When rhombohedral ordered Sn0.4Ge0.6S0.4Se0.6 [R3m, no. 160] is calculated with GGA-PBEsol (remark: doubtful: it relaxed to a cell whose proportions differ from the given one's by over 8%), the formation energy is -0.3 eV/atom. We ran HSE on trigonal Cd4HgZnTe6 [P3m1, no. 156] (+2% uniaxial strain along [0001]) and found that its calculated smallest direct gap is 0.993 eV, its energy relative to the unstrained cell is 2.460 meV/atom and its uniaxial stress, positive in tension is 1.209 GPa.